According to rev-vdW-DF2, the band of the O-H stretch of OH bonded to Hf (the higher in wavenumber of 2 such; one mode per cell) at the reacting site after the step Hf-O-H* + SiMe3(NMe2) → Hf-O-SiMe3* + HNMe2 (earlier: HfCl4 binds at O-H and loses Cl as HCl, then H2O replaces the grafted group's Cl with OH, releasing HCl (three times)) on α-cristobalite SiO2(101) with 4.9 single silanols per nm² (1.6 nm² cell) (remark: another conformer than in r2SCAN+rVV10; the product may have lower forms) has a d_avg of the bonds involved in the stretching mode of 0.969 angstrom.
According to rev-vdW-DF2, the band of the symmetric C-H stretch of CH3 bonded to Si (one mode per cell) at the reacting site after the step SiHMe3 → SiMe3* + H* on clean Mo(110) (1.1 nm² cell) (remark: the product may have lower forms) has a d_avg of the bonds involved in the stretching mode of 1.104 angstrom.
According to DFT (PBEsol), the band of the C-C stretch of CH bonded to two C and Co (mixed with the bend of CH bonded to two C and Co; the higher in wavenumber of 2 such; 2 modes per cell) at the reacting site after the step CoCp(CO)2 → Co(C5H5)(CO)* + CO* on clean Rh(111) (1.0 nm² cell) (remark: the product may have lower forms) has a d_avg of the bonds involved in the stretching mode of 1.429 angstrom.
At the r2SCAN+rVV10 level, the band of the symmetric N-H stretch of weakly hydrogen-bonded NH2 bonded to Si (3 modes per cell) at the reacting site before the step N-H* + Ru(EtCp)(dmpd) → N-Ru(EtCp)* + Hdmpd (dmpd = 2,4-dimethylpentadienyl) on NH2/NH-terminated β-Si3N4(0001) (6.0 NH2 nm⁻², 6.0 NH nm⁻²) (1.5 nm² cell) shows a d_avg of the bonds involved in the stretching mode of 1.011 angstrom, an interatomic force constant along the bond axis, from the Cartesian Hessian of 41.8 eV/Å² and a H-bond contact distance between H and N of 2.24 angstrom.
According to DFT (PBEsol), the band of the Co-C stretch of CH bonded to two C and Co (mixed with the skeletal bend at CH bonded to two C and Co; one mode per cell) at the reacting site after the step CoCp(CO)2 → Co(C5H5)(CO)* + CO* on bare Ru(0001) (1.0 nm² cell) (remark: the product may have lower forms) has a d_avg of the bonds involved in the stretching mode of 2.066 angstrom.
According to DFT (PBEsol), the band of the O-H stretch of OH bonded to Hf (one mode per cell) at the reacting site before the step O-H* + MoO2Cl2 → O-MoO2Cl* + HCl on a-HfO2 surface at a coverage of 6.7 OH/nm² (1.2 nm² cell) (remark: one small patch, and a learned potential made the glass) has a d_avg of the bonds involved in the stretching mode of 0.969 angstrom.
According to r2SCAN+rVV10, the band of the O-H stretch of OH bonded to Ga (mixed with the O-H stretch of OH bonded to In and Zr; one mode per cell) at the reacting site after the step O-ZrCl3* + H2O → O-ZrCl2(OH)* + HCl (earlier: ZrCl4 binds at O-H and loses Cl as HCl) on a-InGaZnO4 surface at a coverage of 6.9 OH/nm² (1.2 nm² cell) (remark: one small patch, and a learned potential made the glass; other bonds also changed, which the equation doesn't show; the product may have lower forms) has a d_avg of the bonds involved in the stretching mode of 0.962 angstrom and an interatomic force constant along the bond axis, from the Cartesian Hessian of 50.1 eV/Å².
According to r2SCAN+rVV10, the band of the Mo-Cl stretch of Cl bonded to Mo (mixed with the torsion of OH bonded to Si; skeletal bend at Mo bonded to Cl and three O; one mode per cell) at the reacting site after the step O-H* + MoO2Cl2 → O-MoO2Cl* + HCl on OH–Si(111) with one OH on every atop site (1.2 nm² cell) (remark: an idealized termination; the product may have lower forms) has a d_avg of the bonds involved in the stretching mode of 2.252 angstrom, an interatomic force constant along the bond axis, from the Cartesian Hessian of 16.9 eV/Å² and a participation of the named motion in the band of 44 %.
At the DFT (PBEsol) level, the band of the symmetric Cu-O stretch of O bonded to two Cu and Mo (one mode per cell) at the reacting site after the step MoO2Cl2 → MoO2Cl* + Cl* on bare Cu(110) (1.1 nm² cell) (remark: the product may have lower forms) shows a d_avg of the bonds involved in the stretching mode of 2.040 angstrom.
At the rev-vdW-DF2 level, the band of the antisymmetric Al-N stretch of NH bonded to three Al (9 modes per cell) on AlN(10-10), with one OH on each top Al and one H on each top N (0.9 nm² cell) shows a d_avg of the bonds involved in the stretching mode of 1.894 angstrom.
According to rev-vdW-DF2, the band of the antisymmetric Al-O stretch of OH bonded to three Al (mixed with the bend of OH bonded to Al; motion of the slab's own bonds; 9 modes per cell) on hydroxylated α-Al2O3(0001), with 5.1 terminal OH and 5.1 bridging OH per nm² (1.4 nm² cell) has a d_avg of the bonds involved in the stretching mode of 1.855 angstrom.
According to r2SCAN+rVV10, the band of the Si-O stretch of OH bonded to Si (mixed with the bend of OH bonded to Si; motion of the slab's own bonds; the higher in wavenumber of 2 such; 2 modes per cell) at the reacting site before the step O-H* + MoO2Cl2 → O-MoO2Cl* + HCl on Si0.5Ge0.5(100), with OH on each dimer's Si and H on its Ge, on alternate sides of the row (1.2 nm² cell) (remark: one random arrangement of the alloy) has a d_avg of the bonds involved in the stretching mode of 1.660 angstrom, an interatomic force constant along the bond axis, from the Cartesian Hessian of 24.4 eV/Å² and a participation of the named motion in the band of 45 %.
According to DFT (PBEsol), the band of the antisymmetric C-H stretch of CH3 bonded to N (2 modes per cell) at the reacting site after the step SiMe3* → SiMe2* + Me* (earlier: SiMe3(NMe2) dissociates at its bond to NMe2) on clean Ir(111) (1.0 nm² cell) (remark: the product may have lower forms) has a d_avg of the bonds involved in the stretching mode of 1.106 angstrom.
According to rev-vdW-DF2, the band of the Si-O stretch of O bonded to Hf and Si (mixed with the Si-O stretch of OH bonded to Si; one mode per cell) at the reacting site after the step O-H* + HfCl4 → O-HfCl3* + HCl on 4H-SiC(0001) with 1 ML of OH atop the surface Si atoms (1.0 nm² cell) (remark: an idealized termination; the product may have lower forms) has a d_avg of the bonds involved in the stretching mode of 1.637 angstrom.